Calculated properties

According to HSE06, Ca on the Ga site next to Mn on the Ga site (Ca_{Ga}–Mn_{Ga}) in GaN (gallium nitride) (charge +1, spin 1, about Cs symmetry, nucleus: Ga with 4 N at 1.88 to 2.08 Å, 3.31 Å from the atom with the most spin, mean of 2 alike) (remark: the isotropic part lacks core polarization) has a ⁶⁹Ga principal hyperfine coupling constant (smallest in magnitude) of 22.0 MHz, a ⁶⁹Ga A-tensor eigenvalue of intermediate magnitude of 22.3 MHz and a ⁶⁹Ga A-tensor eigenvalue of largest magnitude of 26.2 MHz.
At the HSE06 level, S on O's site next to a vacancy of Ga in β-Ga2O3 (C2/m) (charge 0, spin 1/2, on the Ga site with 4 O at a mean 1.84 Å and the O site with 3 Ga at a mean 1.87 Å, about C1 symmetry, nucleus: Ga with 6 O at 1.93 to 2.05 Å, 3.08 Å from the atom with the most spin) (remark: a lower, rearranged state exists; the isotropic part lacks core polarization) shows a ⁶⁹Ga principal hyperfine coupling constant (smallest in magnitude) of 34.7 MHz, a ⁶⁹Ga A-tensor eigenvalue of intermediate magnitude of 34.8 MHz and a ⁶⁹Ga A-tensor eigenvalue of largest magnitude of 41.6 MHz.